Simulation summary

At the GGA-PBEsol level, rhombohedral CaPd4O8 (R-3m) (-3% biaxial strain in the (0001) plane) (remark: doubtful: the average over energy may be far from the value at the Fermi level itself, and can even change the other way) shows a density of states within about 0.4 eV of the Fermi level of 0.797 states/eV per atom.
At the r²SCAN level, rhombohedral MnNi7 (R-3m) (remark: doubtful) shows a volume of 11 Å³ per atom.